{"formula": "InMoO3", "sg": "P-1", "case": "(001) surface", "xc": "r2SCAN+U", "surface energy [J/m²]": 0.74}
{"formula": "RbPrTe4", "sg": "P4/nbm", "xc": "HSE06", "remark": "4f levels left out", "theoretical band gap [eV]": 0.83}